Calculated properties

orthorhombic Ba4I5Sb [Immm] by HSEsol → formation energy -1.85 eV/atom
cinnabar-type HgSe by DFT-r2SCAN → magnetic moment 0.00 μB/atom
(210)-oriented monoclinic Al2Cu2SeTe3 surface [C2] by r2SCAN+rVV10 → surface energy 0.58 J/m2
orthorhombic MgN2Ti [Fdd2] by DFT-r2SCAN → volume 9.8 Å³/atom
tetragonal Na2Se4TiZn [I-42m] by DFT-HSE06 → calculated least direct gap 2.46 eV
tetragonal AsP2Rh5 [I4/mmm] by DFT-r2SCAN → density 8.65 g/cm³, energy above competing phases 53 meV/atom, cohesive energy 5.32 eV/atom, states at Fermi level 0.36 per eV per atom
triclinic MnNaO8W2 [P-1] by DFT-r2SCAN → density 6.84 g/cm³, energy above competing phases -1 meV/atom, cohesive energy 5.87 eV/atom
rhombohedral CoMn3Mo2N6 [R3m] by DFT-r2SCAN → calculated band gap 0.14 eV
Fe2Al3 [C2/m] by DFT-r2SCAN → shear modulus 71 GPa, Young's modulus 181 GPa
orthorhombic B5C2N3Na2 [C2221] by r2SCANh → volume 10.8 Å³/atom
tetragonal CMo [P42mc] by DFT-r2SCAN → density 8.67 g/cm³, energy above competing phases 21 meV/atom, cohesive energy 6.76 eV/atom, states at Fermi level 0.17 per eV per atom [measured: CMo (hexagonal): density 8.78 g/cm³]
(10-1)-oriented monoclinic CrO33Ta12 surface [C2], treated as non-magnetic by DFT-r2SCAN → ionization potential 5.56 eV